Calculated properties

Formula	Functional	Remark	out-of-plane height of O above the monolayer's outer atomic plane in the -1 charge state [angstrom]	Bader net charge on oxygen in charge state -1 [e]
an adatom of O on free-standing monolayer WSe2 (2H) under 2% biaxial compression	hybrid DFT (HSE06)	the same atoms are lower as another defect; such sites, shapes and spins missed their lab check	1.66	-1.01